DFT results

| formula | system | functional | remark | additional specific resistance due to the solute [fΩ m²] | resistance-area product [fΩ m²] | electron reflection coefficient R (mean) [%] | G/A (Landauer) [×10¹⁵ S/m²] |
|---|---|---|---|---|---|---|---|
| O at the symmetric Σ9 (114)[1-10] tilt GB in Ir (fcc) | substituting for Ir, 3.19 solute atoms per nm² | PBEsol + SOC + Landauer transport | the same calculation in r2SCAN missed its lab check on pure metals' clean boundaries; a lower structure may exist; may not be converged | 0.154 | 0.739 | 59.0 | 0.7988 |
| B-doped Σ5 (001) twist grain boundary of bcc W | interstitial, 1.0 solute atoms per nm² | r²SCAN + Landauer transport | this method missed its lab check on pure metals' clean boundaries; may not be converged | -0.24 | 1.77 | 61.0 | 0.3443 |